Computed values

[r2SCAN meta-GGA] amorphous InGaZnO4 (cooled at 3 K/ps), O atom (bonded to 2 Ga and 1 Zn; to 2 Ga and 2 Zn without the defect; 2.65 Å from the defect) at an O vacancy holding one H (charge -1; as H on metal; the missing O was bonded to 2 In, 1 Ga and 1 Zn; nearest metals In at 1.3 Å, In at 2.1 Å, Ga at 2.3 Å, Zn at 2.7 Å and Ga at 3.4 Å) (remark: not checked against measurements; a learned potential made the glass; metals trap two of the electrons, and in HSE06 such forms are almost never as stable as charge +1; without the cell's charged background, about 0.2 eV higher per unit of positive charge; with the core hole its sign may differ): initial-state O 1s binding-energy shift (relative to its element's mean in the defect-free film) = 0.24 eV, initial-state O 1s binding-energy shift (relative to the same atom without the defect) = 0.21 eV